Computed values

At the r2SCAN meta-GGA level, ordered Ba0.25Sr0.75TiO3 [P4/mmm, tetragonal] shows a ΔH_f of -3.44 eV atom⁻¹.

At the r2SCAN meta-GGA level, the (20-25) surface of Ca2Pt3O8 [R-3m] (ending in Ca over O) shows a γ_surf of 1.49 J/m2.

At the r2SCAN with HSE06 band edges level, interstitial tantalum in baddeleyite-type TaON (remark: further charges may be stable) shows a full width at half maximum of the emission band at 300 K for hole capture at charge +3 of 0.44 eV.

According to HSE06 hybrid DFT, a disordered solid solution of Cu1.25Ag0.75ZnSiS4 [Pc, monoclinic] has a bandgap calculated with spin–orbit coupling (SOC) of 2.94 eV and a calculated bowing constant of the band gap of 0.47 eV.

At the r2SCAN+rVV10 with HSE06 band edges level, aluminum at the germanium position in Ag2BaGeSe4 [I222, orthorhombic] (at the chemical potential limit most favorable to the defect) (remark: Its formation energy is below zero at every Fermi level, so either the crystal takes up this defect in bulk, or a competing phase that would limit it isn't listed) shows a formation energy with the Fermi level at midgap of -0.64 eV.

According to r2SCAN with HSE06 band edges, chromium at the zinc position in Zn2CdS3 [Cc, monoclinic] (crystallographic site 4a located at 0.0, 0.25, 0.5) has an emission linewidth at 300 K for electron capture by the +1 charge state of 0.36 eV.

At the r2SCAN with HSE06 band edges level, Sr vacancy in Sr2RhSbO6 [P21/c] (in the growth that favours it most) (remark: further charges may be stable) shows a formation energy with the Fermi level at midgap of 3.32 eV.

According to r2SCAN with HSE06 band edges, antisite lithium on the scandium sublattice in ScLiO2 [I41/amd, tetragonal] (remark: further charges may be stable) has an unpaired-electron count n_unp at a net charge of +2 of 0.00, an unpaired-electron count n_unp at a net charge of -1 of 1 and an unpaired-electron count n_unp at a net charge of -2 of 0.00.

At the HSE06 hybrid DFT level, Sr on Hf's site next to interstitial H in HfZrO4 [Pc] (an ordered alloy) shows a defect magnetic moment μ in the q = -1 state of 0 μ_B and a defect magnetic moment μ in the q = -3 state of 0 μ_B.

According to r2SCAN with HSE06 band edges, the hydrogen interstitial in TiCu2Se3 [C2/m, monoclinic] has a ZPL position for hole capture by a center of charge 0 of 0.68 eV, a lattice reorganization energy λ (h⁺ capture, initial q = 0) of 0.07 eV, an emission maximum assuming radiative hole capture by a center of charge 0 of 0.62 eV and a full width at half maximum of the emission band at 300 K for hole capture at charge 0 of 0.14 eV.

At the r2SCAN meta-GGA level, Ru7Co(10-11) surface [P-6m2, hexagonal] (top layer 2 Ru, then 2 Ru and CoRu and, on the other side, top layer 2 Ru, then CoRu) shows an average surface energy of 3.20 J/m2 and an average of the principal surface stresses (mean of both faces, tension positive) of 3.6 N/m.

According to r2SCAN meta-GGA, the (001) surface of Sc7AsS5 [Cmcm] (ending in half a plane of ScAs over Sc) has an electron work function of 3.21 eV.

At the r2SCAN+rVV10 level, 1T-SiTe2(10-11) surface [P-3m1, trigonal] (top layer Te, then Si) shows an average surface stress (f_xx + f_yy)/2 (positive in tension) of 0.6 N/m.

At the HSE06 hybrid DFT level, TaRuSrO6(10-11) surface [P312, trigonal] (top layer O, then O and Ru, from the bulk band edges) shows an electron affinity (EA) of 4.90 eV.

According to r2SCAN meta-GGA, a neutral selenium vacancy in Nb3MnSe6 [P6322, hexagonal] (Se-rich regime) has an energy of formation of 3.43 eV.

According to PBE0, aluminum at the zinc position adjacent to a zinc vacancy in zincite (ZnO) has an ε(+/0) − E_v of 0.76 eV and an ε(0/−) − E_v of 1.14 eV.

According to r2SCAN with HSE06 band edges, a sodium vacancy in NaYPO4F [C2/m, monoclinic] (remark: further charges may be stable) has an emission linewidth at 300 K for electron capture by the 0 charge state of 0.83 eV.

According to r2SCAN with HSE06 band edges, zirconium at the lanthanum position in BiLaO4 [C2/c, monoclinic] (atomic chemical potentials pinned by the products of host decomposition) has a formation energy with the Fermi level at midgap of 0.63 eV.

At the r2SCAN meta-GGA level, fcc Pt(110) surface (top layer Pt, then Pt) shows a Δz of surface Pt (positive away from the slab center) of -0.14 Å.

At the r2SCAN+rVV10 with HSE06 band edges level, the hydrogen interstitial in cinnabar-type HgSe [P3221, trigonal] (at the chemical potential limit most favorable to the defect) (remark: further charges may be stable) shows a formation energy with the Fermi level at midgap of 1.16 eV.

According to r2SCAN+rVV10, AlBa2 [I4/mmm, tetragonal] has a minimum Ba–Al interatomic distance of 3.53 Å.

According to r2SCAN meta-GGA, BaCa6O17P4(11-20) surface [R-3m, rhombohedral] (top layer 2 Ca, then 4 O, from the bulk band edges) has an E_vac − E_VBM of 4.30 eV.

According to r2SCAN with HSE06 band edges, C on As's site in CuAu-ordered GaAlAs2 [P-4m2] (in the growth that favours it most) has a formation energy E_f of the defect with charge 0 for a Fermi level at the top of the valence band of 2.14 eV and a formation energy E_f of the defect with charge -1 for a Fermi level at the top of the valence band of 2.17 eV.

According to r2SCAN meta-GGA, the (131) surface of YNiGe2 [Cmcm] (ending in Ni over Ge) has an average surface stress (f_xx + f_yy)/2 (positive in tension) of 1.6 N/m.